| Crystal | Space group | Method | Remark | Enthalpy of mixing ΔH_mix from the R3m end members Al2PAs and Ga2PAs [meV per atom] |
|---|---|---|---|---|
| AlAsGaP | R3m, no. 160 | PBE+D3(BJ) | doubtful: the cell and its end members may not have kept one structure | 10.71 |